Computed values

Formula, Space group, Case, Theory, Remark, Result
paratellurite (tellurium dioxide), -, "(1 0 0)-oriented surface, 9.7 Å film", HSE06, -, ⟨dNN⟩ 1.851 Å; film thickness (nucleus to nucleus) 9.127 Å; shortest interatomic distance 1.793 Å
orthorhombic ScAlGe, Cmcm, "(1 0 0)-oriented surface, 3.9 Å film", PBEsol, -, work function φ 3.9 eV
cubic Au12Ge, Im-3, "Pd-on-Au substitution, 1 in 24", LDA, doubtful: it includes the strain energy of another functional's geometry, substitution energy -0.4 eV
tetragonal BaSr2Fe2O6, I4/mmm, "(1 0 1)-oriented surface, 11.3 Å film", r2SCAN, not the ground state, ⟨dNN⟩ 2.092 Å; film thickness (nucleus to nucleus) 11.10 Å; shortest interatomic distance 1.829 Å
CuInTe2, I-42d, "W substituting for In, 25% W", PBEsol, "doubtful: the moment doesn't fit the electron count, so bands are partly filled on this k-mesh", net μ_spin per cell 0.875 Bohr magnetons; largest local magnetic moment (spin contribution) 0.570 Bohr magnetons
monoclinic Hf3S4Te2, C2/m, -, r2SCAN+D3(BJ), "doubtful: the average over energy may be far from the value at the Fermi level itself, and can even change the other way", density of states within about 0.4 eV of the Fermi energy 0.134 states/eV per atom
monoclinic Cd3O2S, Cc, "Zn-on-Cd substitution (next to 3 O), 1 in 18", r2SCAN, -, lattice parameter a 6.490 Å; length of lattice vector b 11.26 Å; unit-cell edge length c 6.401 Å; mean dopant-site bond length (CN = 3) 1.989 Å; ΔV_atom/V_atom -1.789 %
monoclinic Ga4N2PAs, Cm, "neutral As interstitial, 32-atom cell", LDA, -, density of states within about 0.4 eV of the Fermi energy 0.171 states/eV per atom
Pb4CdS2Se3, Cm, -, r2SCAN, doubtful, CBM effective mass 0.24 m_e
CuGaSeTe, I212121, -, HSE06, -, ΔHf -0.5 eV per atom
orthorhombic Ti2Zn5Si, Pbam, "(1 0 0)-oriented surface, 8.2 Å film", HSE06, -, density of states within about 0.2 eV of the Fermi energy 0.385 states/eV per atom
MgRh2Ga4, P42/mnm, "neutral Rh vacancy, 28-atom cell, from the pure elements", LDA, doubtful: it includes the strain energy of another functional's geometry, ΔEf 2.2 eV